Calculated properties

SnFe3Ge (R3m, #160), under biaxial strain of -1.5% in the (0001) plane by DFT-PBE -> electronic density of states near the Fermi level (within about 0.2 eV) 0.579 states/eV per atom, spin polarization near EF 11.77 %, largest atomic spin magnetic moment 2.101 Bohr magnetons, total energy per atom referenced to zero strain 6.750 meV/atom, average of the two in-plane principal stresses (tension taken as positive) -4.886 GPa
W2CsP2 (I4/mmm, #139) by SCAN (remark: doubtful) -> electronic density of states near the Fermi level (within about 0.2 eV) 0.138 states/eV per atom
BiAuTe2 (P3m1, #156) by DFT-r2SCAN -> electronic density of states near the Fermi level (within about 0.2 eV) 0.250 states/eV per atom, mean magnitude of the group velocity on the Fermi surface 4.608 10⁵ m/s
TaVBa2O6 (P4/mmm, #123) by DFT-PBEsol -> electronic density of states near the Fermi level (within about 0.2 eV) 0.282 states/eV per atom, spin polarization near EF 55.39 %, Hill-averaged shear modulus GH 106.7 GPa, Hill-averaged Young's modulus 263.8 GPa, elastic modulus C11 324.9 GPa, elastic modulus C12 114.0 GPa
MgAlCH (P4/mmm, #123), under uniaxial strain of -0.75% in the [110] direction by PBE+D3 -> electronic density of states near the Fermi level (within about 0.2 eV) 0.104 states/eV per atom, total energy per atom referenced to zero strain 0.308 meV/atom, longitudinal stress in uniaxial tension (+) or compression (−) -1.170 GPa
Mo3WTa2 (Amm2, #38), applied [001]–[100] shear of +4.5% by r2SCAN+rVV10 -> electronic density of states near the Fermi level (within about 0.2 eV) 0.485 states/eV per atom
MoW (Cmme, #67), under biaxial strain of +2% in the (100) plane by DFT-r2SCAN -> electronic density of states near the Fermi level (within about 0.2 eV) 0.487 states/eV per atom, mean magnitude of the group velocity on the Fermi surface 7.462 10⁵ m/s, average of the two in-plane principal stresses (tension taken as positive) 10.55 GPa
hcp Pd (P63/mmc, #194) by DFT-r2SCAN -> electronic density of states near the Fermi level (within about 0.2 eV) 2.276 states/eV per atom
CsCl-type ZnY by DFT-r2SCAN (remark: doubtful: the average over energy may be far from the value at the Fermi level itself, and can even change the other way) -> electronic density of states near the Fermi level (within about 0.2 eV) 0.895 states/eV per atom
Cu6SnSi (Pmm2), +1.2% uniaxial strain along [010] by DFT-PBEsol -> electronic density of states near the Fermi level (within about 0.2 eV) 0.241 states/eV per atom, total energy per atom referenced to zero strain 0.446 meV/atom, longitudinal stress in uniaxial tension (+) or compression (−) 1.015 GPa
Ge3Sn (P2/m) by DFT-r2SCAN -> electronic density of states near the Fermi level (within about 0.2 eV) 0.045 states/eV per atom
millerite (NiS) (R3m, #160) by DFT-r2SCAN -> electronic density of states near the Fermi level (within about 0.2 eV) 0.471 states/eV per atom
TaC (P63/mmc, #194) by BLYP -> electronic density of states near the Fermi level (within about 0.2 eV) 0.445 states/eV per atom, mean magnitude of the group velocity on the Fermi surface 6.030 10⁵ m/s
Cu5Ir (C2/m, #12) by vdW-DF -> electronic density of states near the Fermi level (within about 0.2 eV) 0.611 states/eV per atom
Cd3BN3 (P4/mmm), -1% uniaxial strain along [100] by WC -> electronic density of states near the Fermi level (within about 0.2 eV) 0.082 states/eV per atom, total energy per atom referenced to zero strain 0.682 meV/atom, longitudinal stress in uniaxial tension (+) or compression (−) -1.611 GPa
CuNi (C2/m, #12), under uniaxial strain of +1.2% in the [010] direction by DFT (LDA) (remark: doubtful) -> electronic density of states near the Fermi level (within about 0.2 eV) 1.033 states/eV per atom
Ga3BSb4 (R3m, #160) by WC -> electronic density of states near the Fermi level (within about 0.2 eV) 0.037 states/eV per atom
WSnTe4 (P-6m2, #187), under biaxial strain of -3% in the (0001) plane by DFT (LDA) -> electronic density of states near the Fermi level (within about 0.2 eV) 0.421 states/eV per atom
TiMgB4 (Pmmm, #47) by DFT-PBEsol -> electronic density of states near the Fermi level (within about 0.2 eV) 0.306 states/eV per atom
SnVSr2S6 (P-3m1, #164), external pressure of 6 GPa by DFT-PBE -> electronic density of states near the Fermi level (within about 0.2 eV) 0.293 states/eV per atom, spin polarization near EF 86.87 %, largest atomic spin magnetic moment 1.051 Bohr magnetons
PtSSe, 2D slab by GFN1-xTB (tight binding) -> electronic density of states near the Fermi level (within about 0.2 eV) 0.328 states/eV per atom
CuMg4As3 (P-6m2) by vdW-DF-cx -> electronic density of states near the Fermi level (within about 0.2 eV) 0.158 states/eV per atom
NbMo2 (P-3m1), +3.6% biaxial strain in the (0001) plane by DFT-PBEsol -> electronic density of states near the Fermi level (within about 0.2 eV) 0.575 states/eV per atom, mean magnitude of the group velocity on the Fermi surface 7.350 10⁵ m/s, total energy per atom referenced to zero strain 39.65 meV/atom, average of the two in-plane principal stresses (tension taken as positive) 10.91 GPa
LuTaPtZn (P4mm), on the lattice of ScTaPtZn by DFT-r2SCAN -> electronic density of states near the Fermi level (within about 0.2 eV) 0.603 states/eV per atom, mean magnitude of the group velocity on the Fermi surface 4.262 10⁵ m/s
rock-salt LaSb (Fm-3m, #225), ε_biax = +1.5% in the (001) plane, all other strains zero by DFT-PBE (remark: doubtful) -> electronic density of states near the Fermi level (within about 0.2 eV) 0.128 states/eV per atom
ZnHgOSe (P3m1, #156) by DFT-PBE -> electronic density of states near the Fermi level (within about 0.2 eV) 0.314 states/eV per atom, mean magnitude of the group velocity on the Fermi surface 2.644 10⁵ m/s
MoCaS2Cl (I-4m2, #119) by DFT (LDA) -> electronic density of states near the Fermi level (within about 0.2 eV) 0.566 states/eV per atom
Fe6CoMn (Pmm2, #25) by DFT-r2SCAN -> electronic density of states near the Fermi level (within about 0.2 eV) 1.154 states/eV per atom
Mo6TaTi (P4/mmm, #123) by DFT-PBEsol -> electronic density of states near the Fermi level (within about 0.2 eV) 0.580 states/eV per atom
PtAg (P-6m2) by DFT-r2SCAN -> electronic density of states near the Fermi level (within about 0.2 eV) 0.376 states/eV per atom, mean magnitude of the group velocity on the Fermi surface 9.109 10⁵ m/s
Si2CGe (P-4m2, #115), ε_biax = +2% in the (001) plane, all other strains zero by DFT-PBE -> electronic density of states near the Fermi level (within about 0.2 eV) 0.165 states/eV per atom, total energy per atom referenced to zero strain 7.896 meV/atom, average of the two in-plane principal stresses (tension taken as positive) 4.191 GPa
MoCsF3 (Pm-3m, #221) by DFT (LDA) -> electronic density of states near the Fermi level (within about 0.2 eV) 0.510 states/eV per atom, spin polarization near EF -55.57 %, largest atomic spin magnetic moment 1.561 Bohr magnetons